Q: What does DFT-HSE06 give for Au1 Ge4 Rb3 (Pmmn)?
A: The theoretical bandgap is 1.4 eV.

Q: What does HSEsol give for Au4 Cd3 Nb2 (P-3m1)?
A: The theoretical bandgap is 0.0 eV.